First-principles data

## HF on α-cristobalite SiO2(101) with 4.9 Si-H/nm², not dissociated, surface concentration 0.61E14 cm-2
RPBE-D3//r2SCAN+rVV10 results
remark: not checked against measurements
adsorption energy (negative if bound): -0.25 eV

## a-InGaZnO4 at a low density of 5.53 g/cm³, Ga atom (bonded to 4 O; 3.92 Å from the defect) at an O vacancy holding one H (charge -1; as H on metal; the missing O was bonded to 1 In, 1 Ga and 2 Zn; nearest metals Ga at 1.9 Å, Zn at 2.0 Å, In at 2.2 Å, Zn at 2.7 Å and Ga at 3.5 Å)
r²SCAN results
remark: not checked against measurements; a learned potential made the glass; it may ionize in a larger cell; metals trap two of the electrons, and in HSE06 such forms are almost never as stable as charge +1; without the cell's charged background, about 0.2 eV higher per unit of positive charge; with the core hole its sign may differ
initial-state Ga 1s binding-energy shift (relative to its element's mean in the defect-free film): -0.23 eV
initial-state Ga 1s binding-energy shift (relative to the same atom without the defect): 0.07 eV

## SiH3(NMe2) adsorbed on amorphous HfO2 with 6.7 F per nm², not dissociated, surface concentration 0.84E14 cm-2
HSE06-D3//r2SCAN+rVV10 results
remark: not checked against measurements; one small patch, and a learned potential made the glass; the surface is metastable, as it has a lower form
adsorption energy (negative if bound): -1.43 eV

## (01-14) Ru surface (space group P6_3/mmc), vicinal to (0001), no surface reconstruction
r2SCAN+rVV10 on rescaled PBEsol geometries results
remark: not checked against measurements
surface energy: 3.6 J/m²

## niobium–platinum neutral-atom pair in isolation, lowest state identified, atoms colliding head-on, vs. initial relative kinetic energy
scalar-relativistic LDA results
remark: not checked against measurements
distance of closest approach (at 300 eV): 0.954 Å
distance of closest approach (at 1000 eV): 0.723 Å
distance of closest approach (at 3000 eV): 0.529 Å